Ti6Sn2As (P-62m) by r2SCAN -> computed band gap in the presence of spin-orbit coupling 0.00 eV
Nb5W2 (I4/mmm, tetragonal) by r2SCAN -> total DOS at the Fermi energy calculated with SOC 0.99 per eV per atom, atomisation energy per atom including spin-orbit effects 6.72 eV atom⁻¹